Calculations on a surface Ta atom (bonded to H and 10 Ta; level with the adsorbate-free surface's top heavy atom; one of 2 alike) beside the adsorbed product of the step SiHMe3 → SiMe3* + H* on clean (110) surface of tantalum (θ = 0.81 nm⁻²) with RPBE ΔSCF on r2SCAN+rVV10 geometries (remark: its lab check passed, but had no case like this; the product may have lower forms) yield a Ta 4f7/2 BE (vs. EF, one-point calibration to experiment) of 21.92 eV and a ΔEB(Ta 4f7/2) relative to the substrate line of 0.35 eV.
With PBEsol ΔSCF on r2SCAN+rVV10 geometries, we obtain for a surface Ta atom (bonded to 3 N, and to 2 Cl of the adsorbate; level with the adsorbate-free surface's top heavy atom) beside reacted MoO2Cl2 (split into ClMo (on Ta), 2 × O (on Ta) and Cl (on Ta)) on bare θ-TaN(0001), ending in Ta (θ = 1.12 nm⁻²) (remark: its lab check passed, but had no case like this; the surface is metastable, as it has a lower form; its calibration, in a metal, may not carry over; other products may be lower) a Ta 4f7/2 BE (vs. EF, one-point calibration to experiment) of 23.01 eV.